DFT results

With one-shot HSE06 on r2SCAN+rVV10 orbitals and geometries, we obtain for an M-phase (P21/c) Hf<sub>0.5</sub>Zr<sub>0.5</sub>O<sub>2</sub> (010) film with 6 layers of metal ions and vacuum on both sides (hafnium planes alternating with zirconium planes, each surface carrying 1 NH in place of 1 O per 27 Å² cell) (remark: not checked against measurements; sensitive to the arrangement of H; the k-mesh can miss a band edge) a bulk-referenced electron affinity (average of the two surfaces) of 2.32 eV.